Simulation summary

With r²SCAN on r²SCAN+rVV10 geometries, we obtain for a surface Rh atom (bonded to 9 Rh, and to S of the adsorbate; 0.1 Å above the adsorbate-free surface's top heavy atom) beside intact adsorbed SOCl2 on bare Rh(111) slab (coverage 1.01 per nm²) (remark: at best metastable, as a reacted form is lower) a Bader charge of Rh (ground state) of -0.05 e and a Bader charge of Rh (with the core hole, counting its charge) of -0.15 e.